DFT results

DFT (PBEsol) run on Zr2BeSi2As2(1 1 2) slab [P-4m2] finished: WF = 4.43 eV
r2SCAN meta-GGA run on Be3As2Se2 [I41/amd] finished: calculated density = 4.42 g cm⁻³, energy above the lowest-energy combination of other phases = 29 meV/atom, cohesive energy (E_coh) = 3.78 eV/atom
r²SCAN+rVV10 run on AlSi4P [P3m1] finished: calculated density = 2.32 g cm⁻³, cohesive energy (E_coh) = 4.61 eV/atom
Boltzmann equation in PET-MAD, on a structure that the potential relaxed and DFT didn't run on Zr10Co5Ir4CuSn2Bi8 [P-4], temperature: 300 finished: relative contribution of four-phonon processes to the scattering of heat-carrying modes at 300 K, from the Boltzmann transport equation with a machine-learned potential = 3.0 %, MLIP-BTE mean free path Λ50 at 50% thermal conductivity accumulation at 300 K = 75.5 nm, κL along a at 300 K (MLIP, BTE) = 6.19 W/(m·K), MLIP-BTE κl ∥ b at 300 K = 6.19 W/(m·K), lattice thermal conductivity along the c axis at 300 K (BTE, MLIP) = 6.18 W/(m·K)
HSE06 hybrid DFT run on MgGaSiAs3 [Cc] finished: calculated E_gap = 1.20 eV
HSE06, on the structure from r²SCANh run on Zn3Si2P4Te [C2] finished: ion-clamped dielectric constant from the HSE06 hybrid functional = 8.99
perturbation theory (r²SCAN) run on Ba2PI [R-3m], temperature: 300, bands: hse06, carriers: holes, doping: 19 finished: ε_inf specified in the AMSET settings = 5.3
HSE06 hybrid DFT run on Pb3HfO8 [C2/m] finished: calculated Eg^dir = 1.71 eV, calculated density = 9.51 g cm⁻³, energy above the lowest-energy combination of other phases = 31 meV/atom
r²SCAN+U run on PdCrF6 [P-1] finished: shear modulus = 33 GPa, E = 81 GPa
HSE06 hybrid DFT run on Au2SnS2 [P21/c] finished: calculated E_gap = 1.31 eV
r²SCAN+rVV10 run on Ti3MoC3 [Cmcm] finished: calculated density = 5.84 g cm⁻³, energy above the lowest-energy combination of other phases = 84 meV/atom, cohesive energy (E_coh) = 7.04 eV/atom, Fermi-level density of states = 0.28 per eV per atom
r2SCAN meta-GGA run on ordered CsGe0.5Si0.5 [I-4c2] finished: magnetic moment = 0.00 μ_B/atom
r²SCANh, of the electrons alone, at long wavelengths run on BaTa2O6 [P-31m] finished: optical anisotropy Δn = 0.222, refractive index = 1.887
r2SCAN meta-GGA run on LaRuOsB2 [F222] finished: shear modulus = 63 GPa, E = 170 GPa
r2SCAN meta-GGA run on Sc2ZrN3 [Immm], spin-orbit: if heavy finished: r2SCAN square-wire resistivity ρ (w = 8 nm, T = 300 K, any SOC correction included) = 22.3 μΩ·cm
HSE06 hybrid DFT run on chalcopyrite LiInTe2 [I-42d] finished: magnetic moment = 0.00 μ_B/atom